{"compound": "AgInSe2", "space_group": "R3m, no. 160", "method": "HSE06", "remark": "doubtful: it includes the strain energy of another functional's geometry", "formation energy per atom [eV per atom]": -0.5, "experiment": "AgInSe2 (I-42d): formation enthalpy = -241.8 kJ/mol, or -0.6265 eV/atom"}
{"compound": "Cr4CoRh", "space_group": "Pmma", "system": "2 + 2 superlattice", "method": "r2SCAN", "remark": "doubtful", "mean nearest-neighbour (NN) spacing [Å]": 2.435, "a [Å]": 4.672, "lattice parameter b [Å]": 4.644, "unit-cell parameter c [Å]": 6.570, "average nearest-neighbor distance around Rh (CN = 16) [Å]": 2.768}
{"compound": "ordered LaZn0.5Cd0.5Si", "space_group": "Pc, no. 7", "system": "2 + 2 superlattice", "method": "r2SCAN", "density [g cm⁻³]": 5.939, "mean nearest-neighbour (NN) spacing [Å]": 2.727, "a [Å]": 6.167, "lattice parameter b [Å]": 6.164, "unit-cell parameter c [Å]": 8.125, "β (conventional cell) [degrees]": 112.1}
{"compound": "TaP", "space_group": "I41md, no. 109", "method": "BLYP", "remark": "doubtful: it includes the strain energy of another functional's geometry", "formation energy per atom [eV per atom]": -0.8}
{"compound": "Cs2LaScCd2S6", "space_group": "Amm2, no. 38", "system": "2 + 2 superlattice", "method": "PBEsol", "remark": "doubtful", "m_e* [m_e]": 1.14}
{"compound": "Ba2Pt2InSnGe4", "space_group": "P4mm", "system": "2 + 2 superlattice", "method": "PBEsol", "D(E) averaged from about 0.4 eV below to about 0.4 eV above E_F [states/eV per atom]": 0.353}
{"compound": "MoW", "space_group": "P4/nmm", "system": "2 + 2 superlattice", "method": "r2SCAN", "incompressibility [GPa]": 296}
{"compound": "Cr3Mo3Si2", "space_group": "R32, no. 155", "system": "1 + 1 superlattice", "method": "r2SCAN", "D(E) averaged from about 0.4 eV below to about 0.4 eV above E_F [states/eV per atom]": 0.599}